Calculated properties

Pd12VTe3 (#123) by r2SCAN -> Te 5p orbital occupancy per atom 3.9, occupied Te 5p band centre relative to EF -5.04 eV
Zn3Fe2Se6O18 (#14) by r²SCAN+U -> Zn 3d orbital occupancy per atom 9.9, occupied Zn 3d band center relative to the valence band maximum -4.46 eV, Fe 3d orbital occupancy per atom 5.6, occupied Fe 3d band center relative to the valence band maximum -5.75 eV, Se 4p orbital occupancy per atom 2.1, occupied Se 4p band center relative to the valence band maximum -4.86 eV
Sn12MgLa3 (#123) by r2SCAN -> La 5d orbital occupancy per atom 2.4, occupied La 5d band centre relative to EF -2.91 eV, La 4f orbital occupancy per atom 0.2, occupied La 4f band centre relative to EF -1.25 eV, Sn 5s orbital occupancy per atom 1.6, occupied Sn 5s band centre relative to EF -6.99 eV
Cu2Pt5Rh (#55) by r2SCAN -> Rh 4d orbital occupancy per atom 8.3, occupied Rh 4d band centre relative to EF -2.48 eV, Pt 5d orbital occupancy per atom 9.0, occupied Pt 5d band centre relative to EF -3.49 eV, Cu 3d orbital occupancy per atom 9.7, occupied Cu 3d band centre relative to EF -2.40 eV
Sn3Pd4ScLa2 (#115) by r2SCAN -> Pd 4d orbital occupancy per atom 9.3, occupied Pd 4d band centre relative to EF -3.37 eV, Sn 5s orbital occupancy per atom 1.4, occupied Sn 5s band centre relative to EF -7.74 eV, Sn 5p orbital occupancy per atom 2.9, occupied Sn 5p band centre relative to EF -2.64 eV
CrMn2Ge (#216) by r2SCAN -> Mn 3d orbital occupancy per atom 5.6, occupied Mn 3d band centre relative to EF -3.44 eV, Cr 3d orbital occupancy per atom 5.1, occupied Cr 3d band centre relative to EF -2.41 eV, Ge 4s orbital occupancy per atom 1.5, occupied Ge 4s band centre relative to EF -9.80 eV
Zr2LaLiN4 (#63) by r2SCAN -> N 2p orbital occupancy per atom 4.2, occupied N 2p band center relative to the valence band maximum -2.19 eV
ZnRb2Br4 (#62) by r²SCAN+rVV10 -> Rb 4p orbital occupancy per atom 6.0, occupied Rb 4p band center relative to the valence band maximum -9.30 eV, Zn 3d orbital occupancy per atom 10, occupied Zn 3d band center relative to the valence band maximum -5.36 eV, Br 4p orbital occupancy per atom 5.7, occupied Br 4p band center relative to the valence band maximum -1.17 eV